First-principles data

PBEsol ΔSCF on r2SCAN+rVV10 geometries predicts that an N atom (in C2H7NSi; bonded to 2 C and Si) of the adsorbed product of the step N-SiH(NMe2)2* + H → N-SiH(NMe2)* + HNMe2 (earlier: SiH(NMe2)3 binds at N-H and loses NMe2 as HNMe2) on (0001)-oriented β-Si3N4 with surface concentrations of 6.0 × 10¹⁴ NH2/cm² and 6.0 × 10¹⁴ NH/cm² (at a coverage of 0.67/nm²) (remark: its lab check passed, but had no case like this; the product may have lower forms) has a N 1s binding energy (referenced to the vacuum level of the adsorbate-free surface, calibrated to one measured line) of 402.88 eV and a N 1s relative binding energy (substrate line set to zero) of 2.33 eV.
r2SCAN ΔSCF on r2SCAN+rVV10 geometries gives a surface N atom (bonded to 2 H and Hf, and to Cl of the adsorbate; 0.5 Å above the adsorbate-free surface's top heavy atom) beside intact adsorbed Cl2 on aminated monoclinic HfO2(001) slab with 3.8 NH2 and 3.8 OH per nm², both in bridge sites (at a coverage of 0.95/nm²) (remark: its lab check passed, but had no case like this; the surface is metastable, as it has a lower form; at best metastable, as a reacted form is lower; a bond of the surface opens) a N 1s binding energy (referenced to the vacuum level of the adsorbate-free surface, calibrated to one measured line) of 402.92 eV.